Bi3InSe6 (110) surface (space group Cmc21), 8.9 Å slab by SCAN+rVV10 -> valence band maximum below the vacuum level 5.75 eV